With HSE, we obtain for Ca on Al's site next to Zn on Al's site in wurtzite AlN (space group P63mc) (charge -1, spin 1/2, about Cs symmetry, nucleus: Al with 4 N at 1.87 to 1.90 Å, 4.5 Å from the atom with the most spin, mean of 2 alike) a ²⁷Al quadrupolar coupling constant of 2.46 MHz, a η_Q of 0.78, an integrated spin magnetization in the atom's Voronoi volume of 0.003 electrons, a l = 1 component of the spin population in the atom's PAW sphere of 0.002 electrons and a d-projected spin magnetization within the atom's PAW sphere of 0.001 electrons.
With HSE, we obtain for Ca on Al's site next to Ge on Al's site in α-Al2O3 (space group R-3c) (charge -1, spin 1/2, about C3 symmetry, nucleus: Al with 6 O at 1.84 to 1.99 Å, 3.51 Å from the atom with the most spin, mean of 3 alike) (remark: this charge is never the stable one) a ²⁷Al quadrupolar coupling constant of 2.93 MHz, a η_Q of 0.81, an integrated spin magnetization in the atom's Voronoi volume of 0.003 electrons, a s-orbital spin population in the atom's PAW sphere of 0.001 electrons, a l = 1 component of the spin population in the atom's PAW sphere of 0.001 electrons and a d-projected spin magnetization within the atom's PAW sphere of 0.001 electrons.